crystal  space group  system  theory  mean nearest-neighbor separation [angstrom]  height difference between the highest and lowest nuclei in the film [angstrom]  separation of the closest pair of atoms [angstrom]
AgInBi  Imm2  (010) surface, 4.2 Å film  DFT (PBEsol)  2.938  3.516  2.927
Nb3NiZn  I4mm  (110) slab, slab thickness = 4.7 Å  DFT (PBE)  2.557  2.821  2.461